{"compound": "bare Rh(111)", "system": "ordered monolayer of the phosphonic acid C11H25O3P (R-PO(OH)2 → RPO3H* + ½ H2, R = undecyl), 3.22 molecules per nm², 1 per cell", "method": "r2SCAN+rVV10 on rev-vdW-DF2 geometries", "remark": "not checked against measurements", "reaction energy per molecule (from the uncoated surface and the gas, negative if favourable) [eV]": -2.55, "work function of the uncoated surface [eV]": 5.26}
{"compound": "bare rutile TiO2(110)", "system": "ordered monolayer of the carboxylic acid C19H38O2 (R-COOH → RCOO* + H*, R = octadecyl, H* on a surface anion), 2.61 molecules per nm², 1 per cell", "method": "r2SCAN+rVV10 on rev-vdW-DF2 geometries", "remark": "not checked against measurements; sensitive to the slab's thickness", "reaction energy per molecule (from the uncoated surface and the gas, negative if favourable) [eV]": -3.32}
{"compound": "pristine Au(111)", "system": "ordered monolayer of the alcohol C10H5F17O (R-OH → RO* + ½ H2, R = 1H,1H,2H,2H-perfluorodecyl), surface density 3.43 molecules per nm², 1 in each cell", "method": "BEEF-vdW on rev-vdW-DF2 geometries", "remark": "not checked against measurements; without the herringbone reconstruction", "reaction energy per molecule (from the uncoated surface and the gas, negative if favourable) [eV]": 0.31, "work function of the uncoated surface [eV]": 5.37}
{"compound": "pristine Ir(111)", "system": "ordered monolayer of the alkyne C10H18 (R-C≡CH → RCC* + ½ H2, R = octyl), surface density 4.49 molecules per nm², 2 in each cell", "method": "r2SCAN+rVV10 on rev-vdW-DF2 geometries", "remark": "not checked against measurements; a thicker slab probably binds a little more strongly", "reaction energy per molecule (from the uncoated surface and the gas, negative if favourable) [eV]": -2.50}